DFT results

Calculations on Rh(001) on PtCoO2(01−12) (delafossite structure) with r²SCAN+rVV10 yield a work of separation of 3.03 J/m², a work of adhesion (at most twice the metal's surface energy) of 3.03 J/m², a contact angle of 91 degrees and a spacing of 1.77 Å.

Calculations on hexagonal NiSb(101̄0)/tetragonal SnO(001) with r²SCAN+rVV10 (remark: this method failed a lab check: work of separation) yield a work of separation of 0.36 J/m².

Calculations on P-3m1 NiTe2(0001) on F-43m BAs(110) with r²SCAN+rVV10 (remark: this method failed a lab check: work of separation) yield a work of separation of 0.59 J/m².

With r²SCAN+rVV10, we obtain for bcc Nb(100)/ferroelectric orthorhombic ZrO₂(100) (remark: this method failed a lab check: work of separation) a work of separation of 2.41 J/m².

Calculations on a Zn(0001) coating on Al-ended Ta₂AlC(0001) (211 MAX structure) with r²SCAN+rVV10 yield a work of separation of 1.85 J/m², a work of adhesion (at most twice the metal's surface energy) of 1.15 J/m², a contact angle of 0 degrees and a spacing of 2.42 Å.

With r²SCAN+rVV10, we obtain for a Sn(100) coating on HfO₂(001) (baddeleyite structure) (remark: this method failed a lab check: a work of adhesion's change between two substrates) a work of separation of 0.68 J/m², a work of adhesion (at most twice the metal's surface energy) of 0.68 J/m² and a contact angle of 81 degrees.

With r²SCAN+rVV10, we obtain for F-43m InP(111)B on Fddd RuAl2(001) a work of separation of 2.13 J/m², a shortest distance across of 2.47 Å and an interface dipole of 1.26 eV.

Calculations on Pa-3 MgSe2(100) on P4/nmm SrTiN2(001) with r²SCAN+rVV10 yield a work of separation of 0.85 J/m², a shortest distance across of 1.90 Å and an interface dipole of 2.45 eV.